Calculations on the Ba4Sr4Ca5(101) surface (I4/m, #87) (film thickness 11.0 Å) with r2SCAN yield a mean NN distance of 3.996 Å, a separation of the film's two opposite outermost atomic planes of 10.15 Å and a shortest interatomic contact of 3.806 Å.
With PBEsol, we obtain for a film with its surfaces parallel to the (110) planes of BaCd (approximately 9 Å thick, with Sr on the outermost Ba sites) a mean NN distance of 3.468 Å, a z_max − z_min of the atomic positions of 5.586 Å and a substituent–host NN distance in the slab of 3.479 Å.
With r2SCAN, we obtain for the B2 TiRu(110) surface (Pm-3m, #221) (film thickness 8.6 Å) a mean NN distance of 2.595 Å, a separation of the film's two opposite outermost atomic planes of 6.500 Å and a shortest interatomic contact of 2.533 Å.
Calculations on the InAl4As3Sb2(100) surface (C2, #5) (film thickness 18.8 Å) with HSE06 yield a mean NN distance of 2.531 Å, a separation of the film's two opposite outermost atomic planes of 17.87 Å and a shortest interatomic contact of 2.452 Å.
Calculations on the Ba3Pd2Ge4(110) surface (C2/m, #12) (film thickness 15.9 Å) with r2SCAN yield a mean NN distance of 2.747 Å, a separation of the film's two opposite outermost atomic planes of 14.67 Å and a shortest interatomic contact of 2.421 Å.
Calculations on the In4GaPSb4(010) surface (Cm, #8) (film thickness 4.5 Å) with r2SCAN yield a mean NN distance of 2.611 Å, a separation of the film's two opposite outermost atomic planes of 3.127 Å and a shortest interatomic contact of 2.496 Å.
With r2SCAN, we obtain for the RuNi4Al5(100) surface (C2/m, #12) (film thickness 11.8 Å) a mean NN distance of 2.426 Å, a separation of the film's two opposite outermost atomic planes of 10.55 Å and a shortest interatomic contact of 2.333 Å.
Calculations on a (10-10) film of Mg5Cu (about 9 Å thick ({11-20} on the underlying hexagonal axes), with Ag for the outermost Mg) with PBEsol yield a mean NN distance of 2.650 Å, a z_max − z_min of the atomic positions of 7.073 Å and a substituent–host NN distance in the slab of 2.618 Å.
With r2SCAN, we obtain for the RuNiCuAl2(110) surface (I4mm, #107) (film thickness 4.2 Å) a mean NN distance of 2.440 Å, a separation of the film's two opposite outermost atomic planes of 2.222 Å and a shortest interatomic contact of 2.360 Å.
Calculations on the In3Se(11-20) surface (R-3m, #166) (film thickness 3.9 Å) with PBEsol yield a mean NN distance of 2.792 Å, a separation of the film's two opposite outermost atomic planes of 2.798 Å and a shortest interatomic contact of 2.736 Å.
Calculations on the (10-10) surface of BaPt2In (P63/mmc) (4.0 Å film) with r2SCAN yield a mean NN distance of 2.749 Å, a separation of the film's two opposite outermost atomic planes of 4.459 Å and a shortest interatomic contact of 2.726 Å.
With r2SCAN, we obtain for the (11-20) surface of Nb2Ru (P-3m1) (6.7 Å film) a mean NN distance of 2.679 Å, a separation of the film's two opposite outermost atomic planes of 4.693 Å and a shortest interatomic contact of 2.585 Å.
Calculations on the In2O3(001) surface (C2/m, #12) (film thickness 13.2 Å) with r2SCAN yield a mean NN distance of 2.127 Å, a separation of the film's two opposite outermost atomic planes of 11.07 Å and a shortest interatomic contact of 2.066 Å.
Calculations on the (010) surface of Sc2In2GaN5 (Immm) (4.6 Å film) with HSE06 yield a mean NN distance of 2.171 Å, a separation of the film's two opposite outermost atomic planes of 2.423 Å and a shortest interatomic contact of 2.052 Å.
With r2SCAN, we obtain for the (10-10) surface of Rh2NiZn3 (P-3m1) (3.6 Å film) a mean NN distance of 2.427 Å, a separation of the film's two opposite outermost atomic planes of 2.692 Å and a shortest interatomic contact of 2.357 Å.
Calculations on the CoCr2Te4(001) surface (C2/m, #12) (film thickness 11.6 Å) with r2SCAN yield a mean NN distance of 2.642 Å, a separation of the film's two opposite outermost atomic planes of 11.12 Å and a shortest interatomic contact of 2.566 Å.
Calculations on a film with its surfaces parallel to the (100) planes of FePd2Cu (approximately 8 Å in thickness, {110}-oriented in the parent tetragonal frame, silver in place of the outermost copper) with PBEsol yield a mean NN distance of 2.558 Å, a z_max − z_min of the atomic positions of 6.353 Å and a substituent–host NN distance in the slab of 2.742 Å.
With r2SCAN, we obtain for the BaCuSi(001) surface (P2_13, #198) (film thickness 6.5 Å) a mean NN distance of 2.517 Å, a separation of the film's two opposite outermost atomic planes of 5.279 Å and a shortest interatomic contact of 2.235 Å.
Calculations on the Pt5Ni(010) surface (Cmmm, #65) (film thickness 17.4 Å) with PBEsol yield a mean NN distance of 2.671 Å, a separation of the film's two opposite outermost atomic planes of 15.23 Å and a shortest interatomic contact of 2.644 Å.
With r2SCAN, we obtain for the CaPdIn2(001) surface (Cmcm, #63) (film thickness 7.7 Å) a mean NN distance of 2.782 Å, a separation of the film's two opposite outermost atomic planes of 6.760 Å and a shortest interatomic contact of 2.734 Å.
Calculations on the La6CSb2(111) surface (Fm-3m, #225) (film thickness 5.8 Å) with r2SCAN yield a mean NN distance of 2.745 Å, a separation of the film's two opposite outermost atomic planes of 2.988 Å and a shortest interatomic contact of 2.524 Å.
With PBEsol, we obtain for a film with its surfaces parallel to the (001) planes of Pb8Te (approximately 10 Å thick, with Sr on the outermost Pb sites) a mean NN distance of 3.171 Å, a z_max − z_min of the atomic positions of 10.05 Å and a substituent–host NN distance in the slab of 3.204 Å.
Calculations on a (010) film of AgAlTe2 (about 9 Å thick ({110} on the underlying cubic axes), with Se for the outermost Te) with PBEsol yield a mean NN distance of 2.455 Å, a z_max − z_min of the atomic positions of 6.353 Å and a substituent–host NN distance in the slab of 2.301 Å.
With HSE06, we obtain for the SrMg2As2(10-11) surface (P-3m1, #164) (film thickness 13.5 Å) a mean NN distance of 2.749 Å, a separation of the film's two opposite outermost atomic planes of 11.54 Å and a shortest interatomic contact of 2.590 Å.
With HSE06, we obtain for the SrMgGe(001) surface (Pnma, #62) (film thickness 12.7 Å) a mean NN distance of 2.885 Å, a separation of the film's two opposite outermost atomic planes of 11.89 Å and a shortest interatomic contact of 2.688 Å.
With HSE06, we obtain for the LaBiO2Se(110) surface (P2_1/m, #11) (film thickness 10.3 Å) a mean NN distance of 2.423 Å, a separation of the film's two opposite outermost atomic planes of 8.632 Å and a shortest interatomic contact of 2.188 Å.
Calculations on the TiNiAs(001) surface (Pnma, #62) (film thickness 10.6 Å) with r2SCAN yield a mean NN distance of 2.439 Å, a separation of the film's two opposite outermost atomic planes of 9.319 Å and a shortest interatomic contact of 2.327 Å.
Calculations on the Ti2Rh3Cu(10-10) surface (P-3m1, #164) (film thickness 7.4 Å) with r2SCAN yield a mean NN distance of 2.513 Å, a separation of the film's two opposite outermost atomic planes of 6.025 Å and a shortest interatomic contact of 2.453 Å.
With r2SCAN, we obtain for the Bi3Sb2Te2(100) surface (C2/m, #12) (film thickness 7.2 Å) a mean NN distance of 2.957 Å, a separation of the film's two opposite outermost atomic planes of 5.523 Å and a shortest interatomic contact of 2.885 Å.
Calculations on the (11-20) surface of Rb2K2BeAs2 (R-3m) (11.4 Å film) with HSE06 yield a mean NN distance of 2.781 Å, a separation of the film's two opposite outermost atomic planes of 8.883 Å and a shortest interatomic contact of 2.074 Å.
Calculations on the Cr4Rh4Ni5(110) surface (I4/m, #87) (film thickness 13.0 Å) with r2SCAN yield a mean NN distance of 2.473 Å, a separation of the film's two opposite outermost atomic planes of 12.61 Å and a shortest interatomic contact of 2.441 Å.
With r2SCAN, we obtain for the Zr3Cu4Al2(110) surface (C2/m, #12) (film thickness 7.6 Å) a mean NN distance of 2.552 Å, a separation of the film's two opposite outermost atomic planes of 6.459 Å and a shortest interatomic contact of 2.391 Å.